Computed values

[r2SCAN meta-GGA] KSc6Zr2N9 in P-3m1, He interstitial: change of the cell's net moment with one He atom added = 0.00 μB
[r²SCAN+rVV10] ScNbBi2 in Pmma: magnetic moment = 0.0 μB/atom
[optB86b-vdW] CsLiAl4Sb2Te4 in I-4m2: magnetic moment = 0.0 μB/atom
[r2SCAN meta-GGA] NiPtSi2 in Pmc2_1, H interstitial (remark: in a cell of 16 atoms): binding energy of one added H atom = -1.29 eV, volume that one added H atom takes up = 4.4 Å³
[r²SCAN+rVV10] KBa2MgMn4As5 in P4mm: volume = 24 Å³/atom
[r²SCAN+rVV10] Ag2BeSiSe2S2 in C2: density = 4.85 g/cm³, energy above competing phases = 45 meV/atom, cohesive energy = 3.89 eV/atom
[HSE06 hybrid DFT] CsK5Mg6F18 in P4/mmm: computed band gap = 9.3 eV
[r²SCAN+rVV10] AlSiSe in R-3m: magnetic moment = 0.0 μB/atom